Calculated properties

1. trigonal HfTa₅C₆ (hafnium tantalum carbide) (P-3m1, no. 164): r2SCAN-L density of states within about 0.4 eV of the Fermi energy 0.295 states/eV per atom
2. orthorhombic Zr-Pd compound Zr₂Pd (Fmmm, no. 69): optB88-vdW density of states within about 0.4 eV of the Fermi energy 0.736 states/eV per atom